First-principles data

With HSE06 on r2SCAN geometries, we obtain for an O atom (neighbours In at 2.05 Å (which has 4 O), In at 2.21 Å (5 O), In at 2.22 Å (5 O); 3.24 Å from the defect) at an O vacancy (charge +1; the missing O was bonded to 1 In, 1 Ga and 1 Zn; nearest metals Ga at 1.9 Å, In at 2.1 Å, Zn at 2.7 Å, Zn at 2.8 Å and Zn at 3.4 Å) in low-density amorphous InGaZnO₄ (5.53 g/cm³) (remark: a learned potential made the glass; it may ionize in a larger cell; this form is never the stable one in HSE06) an atomic s spin population ρs in the PAW sphere of 0.005 electrons and a l = 1 projected spin population in the atom's PAW augmentation sphere of 0.053 electrons. With DFT (PBEsol), we obtain for Mo₂IrB₂ in No. 58 (after r2SCAN structural relaxation, unit cell with c < a < b) a Fermi velocity averaged over the Fermi surface of 3.36 ×10⁵ m/s. With rev-vdW-DF2, we obtain for AlHI₂* on Al/Ir-terminated IrAl(110) (remark: a bond is so stretched that an adsorbate may be little more than its pieces; some starts fell apart, so it may be short-lived) a nearest surface Ir distance from adsorbate Al of 2.46 Å, a minimum Al-Al bond length between adsorbate and surface of 2.92 Å, a nearest surface Ir distance from adsorbate H of 1.64 Å and a d_Al–I of the adsorbed species of 2.57 Å. Calculations on the NH₃/Ni(111) adsorption system with rev-vdW-DF2 (remark: this method missed its lab check on binding energies) yield a Gibbs adsorption energy within the harmonic approximation at 200 °C and 10 Pa of 0.14 eV, a Gibbs adsorption energy within the harmonic approximation at 300 °C and 10 Pa of 0.35 eV and a Gibbs adsorption energy within the harmonic approximation at 400 °C and 10 Pa of 0.56 eV. With optB88-vdW//rev-vdW-DF2, we obtain for the reaction NH2* → NH* + H* on Si-terminated tetragonal MoSi2(112) precovered with 9.7 N per nm² (1.24 nm² cell) (remark: the same calculation in rev-vdW-DF2 missed its lab check on clean surfaces' barriers; the layer has a lower arrangement that the search missed; the barrier may be too high, as the path starts above the reactants' lowest state; the surface itself rearranges; may include a further rebuilding of the surface; the barrier may be too low, as DFT didn't follow the whole path) a difference in gas-referenced transition-state energy between the covered and clean surfaces (covered − clean) of -0.29 eV. Calculations on the reaction Ru(tmm)(CO)3 → Ru(tmm)(CO)2* + CO (Ru(tmm)(CO)3 = tricarbonyl(trimethylenemethane)ruthenium) at a full inhibitor layer of bis(dimethylamino)dimethylsilane (bound by SiMe2(NMe2)2 + H* → SiC4H12N* + C2H7N; 1.4 per nm²), less one molecule per cell, on Cu2O(100) with 5.6 bridging OH per nm² (a model of copper's native oxide) (1.43 nm² cell, gas at 10 Pa) with transition-state theory on r2SCAN+rVV10 (remark: not checked against measurements; with estimated vibrations) yield an Arrhenius activation energy for desorption of the gaseous product at 250 °C of 0.47 eV, a log₁₀ of the Arrhenius prefactor for desorption of the gaseous reaction product, in s⁻¹, at 250 °C of 15.8 and a base-10 logarithm of the product desorption rate constant in s⁻¹ at 250 °C of 11.3. Calculations on a shorted capacitor of polar (Pca21) Hf0.5Zr0.5O2 (001) between Ti-ended TiN(111) electrodes (8 cation planes thick, ordered alloy, rock-salt TiN strained to fit the film, abrupt single-domain model, polarization counted from cubic fluorite, with 1/2 O added for each outermost cation at its top interface, polarized toward the top interface) with RPBE on r2SCAN+rVV10 geometries (remark: the same calculation in HSE06 missed its lab check) yield a Schottky barrier for electrons ΦBn (P away from the contact) of 0.78 eV, a conduction-band offset from the electrode Fermi level (P toward the interface) of 0.38 eV, a p-type SBH (polarization away from the interface) of 3.38 eV and a p-type Schottky barrier with polarisation pointing towards the interface of 3.77 eV. Calculations on a Ga atom (neighbours O at 1.83, 1.91 and 1.91 Å; nearest metal Ga at 3.04 Å; 1.8 Å from the defect) with the most spin in its sphere at an O vacancy (charge +1; the missing O was bonded to 3 Ga; nearest metals Ga at 1.8 Å, Ga at 1.8 Å, Ga at 2.1 Å, Ga at 3.6 Å and Ga at 3.7 Å) in amorphous In-Ga oxide (In:Ga = 1:5) with r2SCAN meta-GGA (remark: a learned potential made the glass; this form is never the stable one in HSE06) yield an atomic s spin population ρs in the PAW sphere of 0.125 electrons, a l = 1 projected spin population in the atom's PAW augmentation sphere of 0.101 electrons and a d-orbital spin population in the atom's PAW sphere of 0.009 electrons. With PBEsol + Kubo-Greenwood, we obtain for N atoms dispersed at random in the lattice interstices of titanium disilicide (TiSi₂) in No. 70 (N_defects/N_sites = 2.9/100, static ions, directional average) (remark: not checked against measurements) a residual electrical resistivity of 44.7 μΩ cm and a residual resistivity per unit defect concentration of 16 μΩ cm per % of sites. With optB88-vdW//rev-vdW-DF2, we obtain for the reaction 2 Ni(iPr-dad)2(g) + 1/2 Si2Cl6(g) → Ni2Si(s) + 2 iPr-dad(g) + 2 CH3CHCH2(g) + 2 CH2CCH2(g) + 4 HCN(g) + 5/2 H2(g) + 3 HCl(g) (iPr-dad: 1,4-diisopropyl-1,4-diazabutadiene) (remark: this method missed its lab check, putting depositions too far uphill) a reaction energy (electronic) of 13.70 eV, a Gibbs free energy of reaction at 200 °C and 1 bar partial pressure of each gas of 1.85 eV, a Gibbs free energy of reaction at 300 °C and 1 bar partial pressure of each gas of -0.27 eV and a Gibbs free energy of reaction at 400 °C and 1 bar partial pressure of each gas of -2.39 eV. With HSE06 ΔSCF on r2SCAN+rVV10 geometries, we obtain for a Cl atom (bonded to Zr) of intact adsorbed ZrCl4 on bare monoclinic HfO2(-111) (coverage 0.76 per nm²) (remark: not checked against measurements; partly dissociated, with a bond stretched by over 18%) an EB(Cl 2p3/2) − EB(Cl 2p3/2, Cl bonded to Zr in ZrCl₄ gas) of -2.20 eV. Calculations on the gas-phase reaction Al(CH3)3 + B(OH)(OSiH3)2 → Al(OB(OSiH3)2)(CH3)2 + CH4 (second reactant: a molecular model of boron's hydroxyl; surface modeled: silica) with CCSD(T)//ωB97X-D3(BJ) (remark: not checked against measurements; the new group bends back onto the metal, which a surface may not allow) yield a ΔHr(T = 298 K) of -160.4 kJ/mol. Calculations on scission of surface-bound RuH(PF₂)₂(PF₃) into surface-bound RuH(PF₂)(PF₃) and PF₂ on Ru(0001) with rev-vdW-DF2 (remark: this method puts whole depositions too far uphill) yield a reaction energy relative to isolated adsorbed species, without coadsorbate interactions of 0.24 eV. Calculations on one Kr atom in standard-density a-SiO₂ network prepared by the bond-switch technique (at the top of the barrier for crossing a ring of 7 Si and 7 O at one periodic cell's bottleneck, centred 2.3 Å from the nearest atom of the undisturbed structure, closest gas–glass contact Kr–O 2.68 Å) with r2SCAN+rVV10 (remark: the glass is a bond-switching model) yield a Bader topological charge of Kr of 0.02 e, a maximum displacement magnitude among the glass matrix atoms of 0.47 Å and a strain energy E_strain of the host glass of 0.57 eV. With r2SCAN meta-GGA, we obtain for [010](001) slip in niobium monoarsenide (NbAs) in No. 109 (interlayer distance across the slip plane: 1.97 Å) a Burgers vector magnitude of the slip of 3.458 Å. With scalar-relativistic ωB97M-V, we obtain for an isolated pair of neutral Zn and Ba atoms (lowest electronic state found, relative to the separate atoms) (remark: not checked against measurements) an interaction potential at an internuclear distance of 0.3 Å of 9905.6 eV, an interaction potential at an internuclear distance of 0.35 Å of 6684.1 eV, an interaction potential at an internuclear distance of 0.4 Å of 4676.8 eV, an interaction potential at an internuclear distance of 0.45 Å of 3282.1 eV, an interaction potential at an internuclear distance of 0.5 Å of 2357.9 eV and an interaction potential at an internuclear distance of 0.6 Å of 1314.9 eV. With HSE06 on r2SCAN geometries, we obtain for interstitial H (charge 0; with a neutral H atom or a hole on O) in non-crystalline Ga-Zn oxide of metal composition Ga:Zn = 1:2 (remark: not checked against measurements; a learned potential made the glass; such forms are almost never the stable ones; some sites aren't minima in HSE06; some sites ionize in HSE06) a standard deviation of the full EPR spectrum due to In, Ga and H hyperfine coupling, averaged over 8 sites of 14.5 mT, a second-moment width √M2 of the whole EPR spectrum from In, Ga and H hyperfine couplings (lowest of 8 sites) of 7.7 mT, a SD of the complete ESR hyperfine pattern from In, Ga and H (maximum of 8 sites) of 18.8 mT and a SD (1σ) of the rms width of the whole EPR hyperfine pattern (In, Ga and H nuclei, 8 sites) of 3.7 mT. Calculations on Ge substituting for Rh at an intrinsic stacking fault (ISF) on (111) in metallic rhodium (Rh) in No. 225 with r2SCAN meta-GGA (remark: this method missed its lab check) yield a Δγ per 1% of sites (dilute random solution estimate) of -8.0 mJ/m². Calculations on single Ta atom on freestanding 1T-HfS₂ monolayer with one S vacancy in the top S layer (at its adsorption site for approach from above) with r2SCAN+rVV10 yield an electrons lost by Ta according to Bader charge analysis of 0.45 e, a Hirshfeld atomic spin moment, Ta of 0.59 μ_B, a spin moment of the whole cell (N↑ − N↓) of 1 μ_B, a closest Ta–S distance of 2.38 Å and a closest Ta–Hf distance of 2.84 Å. Calculations on the gas-phase oxidative addition Ru(C2H5)Cp(CO) + HI → RuH(C2H5)CpI(CO) with PBE0-D3(BJ)//ωB97X-D3(BJ) (remark: the same calculation in ωB97M-V missed its lab check on activation energies) yield a singlet TS enthalpy relative to isolated reactants (T = 298 K) of 14.2 kJ/mol. Calculations on the first transition state in the aqueous oxidation of the Si-H bond of Si(AsH2)(SiH3)(OH)-H (a cluster model of silicon with arsenic) by H2O2 (3 further explicit waters, etchant at 1 mol/L, multistep oxidation; at this point: Si-O forms and H transfer) with ωB97M-V/SMD//B3LYP-D4 yield a Si–H(leaving group) Wiberg bond index of 0.87, an IAO net charge q(Si) of the central atom of 0.91 e, an IAO atomic charge on the departing H atom of -0.18 e and a WBI of the forming Si–O bond of 0.33. With r2SCAN+rVV10, we obtain for rutile TiO2 ((101) film at +1% biaxial strain, space group P1, the ideal rutile cell's axes) (remark: this method missed its lab check; its symmetry isn't settled; r2SCAN+rVV10 missed a lab check of how strain shifts anatase's soft mode; undoped rutile TiO2 comes out much too soft) an ω_soft (E ∥ a) of 87 1/cm, a b-axis soft-mode frequency of 79 1/cm, a soft-mode frequency along the c axis of 87 1/cm, a soft-mode fraction of the ionic dielectric tensor component ε_ion,aa of 0.43, a proportion of the ionic dielectric response along b arising from the soft phonon of 0.11 and a relative weight of the soft mode in the phonon part of the permittivity (E ∥ c) of 0.62. With rev-vdW-DF2, we obtain for ring ligand detachment from adsorbed Co(cyclo[CCHCHCHCH]) to form Co* and cyclo[CCHCHCHCH]* on the mixed Al–Co termination of CoAl(110) (remark: this method missed its lab check; the saddle has no imaginary mode on a rigid slab) a forward activation barrier from the adsorbed reactant of 0.78 eV. Calculations on Ni_2/NH-TiN(111) (full NH layer on the next N sites) (best structure from the search, no reaction with the substrate) with r2SCAN+rVV10 (remark: this method missed its lab check; rests on an intact structure that is metastable against reacting with the surface; an idealized termination) yield a per-atom dissociation energy of the supported cluster into isolated adatoms of -0.46 eV, a dissociation energy for loss of one atom as an isolated adatom of -0.92 eV, a formation energy per atom relative to the bulk metal of 2.34 eV and an average energy per atom needed to remove all atoms of the cluster from the surface to vacuum as free atoms of 2.51 eV. Calculations on the (B_N–Hᵢ) defect complex in h-boron nitride in No. 194 (at the experimental lattice constant, q = -1, point group Cs) with DFT (PBEsol) yield a length of the shortest B–H bond at the defect center of 1.226 Å. With DFT (PBEsol), we obtain for the Ru-rich planar antiphase boundary with habit plane (1 0 0) and shift vector 1/2[1 -1 1] in RuAl with the CsCl structure (remark: not checked against measurements) an antiphase boundary energy at the chemical potential of elemental Al of 2.674 J/m². Calculations on the etch step (*N)2(*NH)TiF + H2O(g) → (*N)2TiF(OH)···*NH2 (H2O adding across the Ti-N back bond (to *NH); Ti in place of the reacting Si atom) on β-Si₃N₄(0001) with surface group densities of 6.0 nm⁻² for NH₂ and 6.0 nm⁻² for NH (1.50 nm² slab model) with HSE06-D3(BJ)//r2SCAN+rVV10 (remark: r2SCAN+rVV10 missed its lab check on barriers) yield an E_act (adsorbed reactants → TS) of 0.76 eV, a barrier height relative to the separated reactants of 0.25 eV and a reverse activation barrier of 0.59 eV. Calculations on B_Al in α-aluminum trifluoride with HSE06 hybrid DFT (remark: the host's gap may be too narrow) yield a (+/2+) level relative to the valence band maximum of 1.03 eV, a (+/2+) level's depth below the conduction band minimum of 9.50 eV, a (0/+) level relative to the valence band maximum of 1.77 eV, a (0/+) level's depth below the conduction band minimum of 8.77 eV, a (−/0) level relative to the valence band maximum of 9.61 eV and a (−/0) level's depth below the conduction band minimum of 0.92 eV. Calculations on an O atom (neighbours Zn at 1.98 Å (which has 4 O), Zn at 2.04 Å (4 O), Zn at 2.15 Å (5 O), In at 2.29 Å (5 O), Zn at 2.29 Å (5 O)) in non-crystalline In-Zn oxide of metal composition In:Zn = 1:3 (defect-free, melt-quenched sample 2, broadened by 1 eV, energy scale aligned to the experimental peak of ZnO) with r2SCAN with half a core hole (remark: not checked against measurements; a learned potential made the glass) yield an O K-edge σ_abs at peak 1 of 2 of 1.14 Mb and an O K-edge XAS peak cross-section (peak 2 of 2) of 0.44 Mb. Calculations on I_Te in zinc telluride (ZnTe) (Δμi = 0 for all elements, relative to the elemental phases) with r2SCAN+rVV10 with HSE06 band edges (remark: not checked against measurements) yield a formation energy with the Fermi level at midgap of 0.70 eV and a stable charge state q at midgap EF of 1 e. Calculations on SiHN(CH₃)₂ on a ScSi(010) surface terminated by both Sc and Si atoms (indexed with c < a < b) with rev-vdW-DF2 (remark: the program warned about an electronic state) yield an adsorbate net charge from Bader charge analysis of -0.82 e, a ΔWF on adsorption, 1.16 nm² per adsorbate of 0.09 eV and a highest unscaled harmonic adsorbate frequency ω_max of 3003 1/cm. Calculations on the gas-phase DEA reaction CrOBr + e⁻ → CrO⁻ + Br with PBE0-D3(BJ)//ωB97X-D3(BJ) (remark: not checked against measurements; a ground state's spin is unsure) yield a 0 K thermochemical threshold energy of 2.49 eV.